First-principles data

When one additional N atom incorporated in an amorphous Ru<sub>72</sub>B<sub>28</sub> matrix (mean over cells, without zero-point energy) is calculated with r2SCAN (remark: not checked against measurements; a most stable site has a host atom moved to another place, and a lower one may have been missed; a learned potential made the glass), the dissolution energy per atom from gaseous N<sub>2</sub> at the most stable site is 0.27 eV.
When an extra N atom in amorphous TiN (in one cell, at the most stable site, with nearby atoms Ti 1.89, Ti 1.96, Ti 1.98, Ti 1.98 Å away, without zero-point energy) is calculated with PBEsol on rescaled r2SCAN geometries (remark: not checked against measurements; a learned potential made the glass), the dissolution energy per atom from gaseous N<sub>2</sub> at the most stable site is -2.09 eV.
We ran PBEsol on rescaled r2SCAN geometries on one additional O atom incorporated in an amorphous Ni<sub>50</sub>Zr<sub>50</sub> matrix (in one cell, at the most stable site, with nearby atoms Zr 2.25, Zr 2.32, Zr 2.33, Zr 2.33, Zr 2.33, Zr 2.35 Å away, without zero-point energy) (remark: not checked against measurements; a site's energy may be too low, if the glass itself settled; a most stable site has a host atom moved to another place, and a lower one may have been missed; a learned potential made the glass) and found that its solution energy per atom at the energetically most favourable site, relative to spin-triplet O<sub>2</sub>(g) is -5.33 eV.
We ran PBEsol on rescaled r2SCAN geometries on an extra F atom in amorphous W64B20N16 (in one cell, at the most stable site, with nearby atoms W 2.10, W 2.38, W 2.39 Å away, without zero-point energy) (remark: not checked against measurements; a cell of the glass isn't fully settled; a most stable site has a host atom moved to another place, and a lower one may have been missed; a learned potential made the glass) and found that its dissolution energy per atom from gaseous F<sub>2</sub> at the most stable site is -1.89 eV.
When one additional S atom incorporated in an amorphous MoN matrix (mean over cells, without zero-point energy) is calculated with PBEsol on rescaled r2SCAN geometries (remark: not checked against measurements; a most stable site has a host atom moved to another place, and a lower one may have been missed; a cell of the glass isn't fully settled; a learned potential made the glass), the solution energy per atom at the energetically most favourable site, relative to spin-triplet S<sub>2</sub>(g) is -1.70 eV.
When one additional Cl atom incorporated in an amorphous W<sub>64</sub>B<sub>20</sub>N<sub>16</sub> matrix (in one cell, at the most stable site, with nearby atoms W 2.40, W 2.47, W 2.48, N 2.72, W 2.77 Å away, without zero-point energy) is calculated with RPBE on rescaled r2SCAN geometries (remark: not checked against measurements; a most stable site has a host atom moved to another place, and a lower one may have been missed; a learned potential made the glass), the dissolution energy per atom from gaseous Cl<sub>2</sub> at the most stable site is 0.98 eV.
We ran RPBE on rescaled r2SCAN geometries on an extra C atom in amorphous Ru80P20 (mean over cells, without zero-point energy) (remark: not checked against measurements; a learned potential made the glass) and found that its E<sub>sol</sub> per atom at the most stable site, diamond reference is 0.47 eV.
We ran r2SCAN on one additional C atom incorporated in an amorphous Mo<sub>2</sub>C matrix (in one cell, at the most stable site, with nearby atoms Mo 1.99, Mo 2.02, Mo 2.10, Mo 2.13, Mo 2.16 Å away, without zero-point energy) (remark: not checked against measurements; a learned potential made the glass) and found that its E<sub>sol</sub> per atom at the most stable site, diamond reference is -0.08 eV.